{"compound": "MgInBi", "space_group": "Pnma", "system": "(001) surface, 12.8 Å film", "method": "DFT (r2SCAN)", "surface energy [J/m²]": 0.52}